DFT results

bare NiAl(110), surface Al atom (bonded to 6 Ni and 4 Al, and to Br of the adsorbate; 0.1 Å below the adsorbate-free surface's top heavy atom; one of 2 alike) beside reacted Br2 (split into 2 × Br (on Al and Ni)), coverage 1.08 per nm² / r²SCAN ΔSCF on r²SCAN+rVV10 geometries (remark: its lab check passed, but had no case like this; other products may be lower) / Al 2p3/2 binding energy shift relative to the substrate peak 0.37 eV / initial-state component of the Al 2p3/2 binding energy shift with respect to the substrate line 0.53 eV / relaxation contribution to the Al 2p3/2 chemical shift with respect to the substrate peak -0.16 eV
bare AlN(10-10) surface, surface Al atom (bonded to 3 N, and to Cl of the adsorbate; level with the adsorbate-free surface's top heavy atom) beside reacted AlMe2Cl (split into CH3AlCl (on Al and N) and CH3 (on Al)), 1.08 nm⁻² coverage / r²SCAN ΔSCF on r²SCAN+rVV10 geometries (remark: its lab check passed, but had no case like this; other products may be lower) / Al 2p3/2 binding energy shift relative to the substrate peak 0.65 eV / initial-state component of the Al 2p3/2 binding energy shift with respect to the substrate line 0.53 eV / relaxation contribution to the Al 2p3/2 chemical shift with respect to the substrate peak 0.12 eV
bare RuAl(110) surface, surface Al atom (bonded to 6 Ru and 3 Al, and to 2 C and W of the adsorbate; 0.1 Å below the adsorbate-free surface's top heavy atom) beside intact adsorbed W(CO)6, 1.00 nm⁻² coverage / PBEsol ΔSCF on r²SCAN+rVV10 geometries (remark: its lab check passed, but had no case like this; at best metastable, as a reacted form is lower) / Al 2p3/2 binding energy shift relative to the substrate peak 0.78 eV
amorphous Al2O3 bearing 7.2 fluorine atoms per square nanometer, surface Al atom (bonded to F and 4 O, and to O of the adsorbate; 1.7 Å below the adsorbate-free surface's top heavy atom) beside intact adsorbed H2O, 0.90 nm⁻² coverage / HSE06 ΔSCF on r²SCAN+rVV10 geometries (remark: its lab check passed, but had no case like this; one small patch, and a learned potential made the glass; the surface is metastable, as it has a lower form; a bond of the surface opens) / Al 2p3/2 binding energy shift relative to the substrate peak 0.73 eV
Si(100)-(2×1) slab with one NH2 at the same end of every dimer in a row and one H at the opposite end, Al atom (bonded to 2 C and Cl, and to N of the surface) of intact adsorbed AlMe2Cl, 0.85 nm⁻² coverage / HSE06 ΔSCF on r²SCAN+rVV10 geometries (remark: not checked against measurements) / Al 2p3/2 binding energy shift relative to Al bonded to 2 C and Cl in gas-phase AlMe2Cl -3.14 eV
a-SiO2 (4.1 OH/nm²), Al atom (in C6H20AlN3; bonded to 3 N, and to O of the surface) of reacted Al(NMe2)3 (turned into C6H20AlN3 (with H2 from the slab, on O)), 0.69 nm⁻² coverage / HSE06 ΔSCF on r²SCAN+rVV10 geometries (remark: not checked against measurements; one small patch, and a learned potential made the glass; the surface is metastable, as it has a lower form; other products may be lower) / core-level Al 2p3/2 binding-energy shift (relative to Al bonded to 3 N in gaseous Al(NMe2)3) 1.21 eV